Calculated properties

a-InGaZnO<sub>4</sub> cooled at a rate of 270 × 10¹² K/s, O atom (neighbours Ga at 1.88 Å (which has 4 O), Zn at 1.98 Å (3 O), Zn at 2.04 Å (4 O), In at 2.37 Å (5 O); 3.19 Å from the defect) at an O vacancy (charge +1; the missing O was bonded to 1 In and 2 Zn; nearest metals Zn at 1.9 Å, Zn at 2.0 Å, In at 2.7 Å, Ga at 3.6 Å and Zn at 3.6 Å) | LAK on r2SCAN geometries (remark: not checked against measurements; a learned potential made the glass; this form is never the stable one in HSE06) | isotropic ¹⁷O hyperfine coupling -50.4 MHz | principal ¹⁷O hyperfine value (smallest in size) -41.0 MHz | principal ¹⁷O hyperfine value (middle in size) -41.4 MHz | principal ¹⁷O hyperfine value (largest in size) -68.9 MHz